DFT results

Task: estimate the r2SCAN+rVV10 result for MgSb2Br2 in R-3m, No. 166.
Answer: magnetic moment per atom 0.00 μ_B/atom

Task: estimate the r2SCAN+D3 result for RbOH·2H2O in P4mm.
Answer: magnetic moment per atom 0.00 μ_B/atom

Q: What does vdW-DF3-opt2 give for La5Te4Br2 in R-3m?
A: The magnetic moment per atom is 0.00 μ_B/atom.

Q: What does PBE give for huntite-type dysprosium aluminum borate (remark: 4f moments left out)?
A: The magnetic moment per atom is 0.00 μ_B/atom.

Task: estimate the LAK result for SrCaSi in Pnma, No. 62.
Answer: magnetic moment per atom 0.00 μ_B/atom

Task: estimate the r2SCAN result for TaRhB in Pnma, No. 62.
Answer: magnetic moment per atom 0.00 μ_B/atom

Task: estimate the r2SCAN result for Ba2Fe3O6Te in P42/mmc (remark: the magnetic order is undecided).
Answer: magnetic moment per atom 0.00 μ_B/atom

Q: What does r2SCAN give for Nd2SnO2 in I4/mmm, No. 139 (remark: 4f moments left out)?
A: The magnetic moment per atom is 0.00 μ_B/atom.

Q: What does r2SCAN give for MgAu2O4 in I41?
A: The magnetic moment per atom is 0.00 μ_B/atom.

Q: What does r2SCAN+rVV10 give for K2SbI6 in P2_1/c, No. 14?
A: The magnetic moment per atom is 0.00 μ_B/atom.

Task: estimate the PBE result for PbPdF6 in R-3, No. 148.
Answer: magnetic moment per atom 0.00 μ_B/atom

Task: estimate the r2SCAN result for ZrTi4CoSb2 in I4/mcm, No. 140.
Answer: magnetic moment per atom 0.37 μ_B/atom